- titanium nitride (100) on LaPd3(110), fit 4: r2SCAN+rVV10 separation work 2.17 J/m², minimum interfacial distance 2.10 Å, CPD -1.31 eV
- silver thioarsenate (110) on tetragonal hafnium oxide (101): r2SCAN+rVV10 separation work 0.487 J/m², minimum interfacial distance 2.33 Å, interface dipole barrier -0.149 eV
- GeAsSe(001) on tungsten trioxide (001): r2SCAN+rVV10 separation work 0.240 J/m², minimum interfacial distance 2.90 Å, interface dipole barrier -0.638 eV
- ytterbium disilicide (10-11) on magnesium iodide (0001), fit 2: r2SCAN+rVV10 (remark: this method failed a lab check: work of separation) separation work 0.238 J/m²
- Pmmn Cu3Sn(001) on F-43m ZnSe(100): r2SCAN+rVV10 (remark: this method failed a lab check: work of separation) separation work 0.820 J/m²
- strontium sulfide (100) on silicon diselenide (010): r2SCAN+rVV10 separation work 0.295 J/m², minimum interfacial distance 3.32 Å, interface dipole barrier 0.127 eV
- Pnnm PtGe2(101) on P42/mnm MgF2(110): r2SCAN+rVV10 (remark: this method failed a lab check: work of separation) separation work 0.463 J/m²
- C-type praseodymium(III) oxide (110) on copper tantalum sulfide (110): r2SCAN+rVV10 separation work 1.04 J/m², minimum interfacial distance 1.86 Å, interface dipole barrier -1.47 eV